Computed values

compound & symmetry & case & theory & result \\
\hline
monoclinic La$_{6}$Ac$_{2}$O$_{10}$NF & No. 10 & non-spin-polarized & r2SCAN meta-GGA & crystal density 7.17 g/cm3; cohesive energy 6.73 eV per atom \\
orthorhombic Rb$_{2}$LiNbTe$_{4}$ & No. 70 & - & r2SCAN+rVV10 & E$_{f}$ -0.94 eV per atom \\